1. YAl₃O₆ (space group No. 148): DFT (r2SCAN) me* 0.47 mₑ
2. CaTi₂O₅ (space group No. 2), lattice parameters set to CaGe₂O₅ values: DFT (PBEsol) me* 1.25 mₑ